First-principles data

AlCu in P21/m, (010) surface, 10.0 Å film / HSE06 hybrid DFT / work function φ: 4.68 eV
(100)-oriented orthorhombic nickel tin antimonide Ni₃Sn₂Sb surface in Cmcm, 11.8-Å-thick slab / DFT (PBEsol) / work function φ: 4.58 eV
(100)-oriented tetragonal cobalt distannide surface in I4/mcm, 9.4-Å-thick slab / r2SCAN meta-GGA / work function φ: 4.38 eV
tantalum palladium nickel telluride TaPdNiTe₃, neutral palladium-on-nickel antisite (Pd_Ni) in a sheet, cell size N_atoms = 36 / HSE06 hybrid DFT / work function φ: 4.81 eV